Computed values

When H interstitial defect in the vicinity of the monoclinic ZrO2(001)/a-SiO2 interface (0.1 Å into the amorphous SiO2 from interface 1, bonded to 1 O at charge +1, bonded to 1 Si + 1 Zr at charge -1) is calculated with hybrid DFT (HSE06) (remark: one site in one model), the net spin moment, q = -1 is 0.00 Bohr magnetons, the distance from the H atom to its nearest bonded neighbor, Si, in the -1 charge state is 1.573 Å and the IAO-based partial atomic charge on H at total charge -1 is -0.26 e.